RuO2 (P42/mnm), Cl migration by the interstitial mechanism, at rest Cl takes a site of O and pushes that atom out by RPBE on rescaled r2SCAN geometries (remark: not checked against measurements; run without spin, though r2SCAN would give the crystal moments; an unconverged hop may be higher; reaching this path from the most stable site may cost more) -> [001] migration barrier ΔE_mig without zero-point vibrational energy (ZPVE) 1.03 eV, diffusion barrier along [001] with r2SCAN zero-point correction 1.01 eV